Computed values

Q: What does DFT-r2SCAN give for W (space group Im$\bar{3}$m, No. 229) ([$\bar{1}$$\bar{1}$1] shear on (112) at fixed hydrostatic p = 8 GPa, other σ$_{ij}$ relaxed, σ and ε taken with respect to the unsheared state at p)?
A: The shortest W-W distance (among the unstrained crystal's neighbours, at the highest stress) is 2.64 Å and the longest W-W distance (among the unstrained crystal's neighbours, at the highest stress) is 3.43 Å.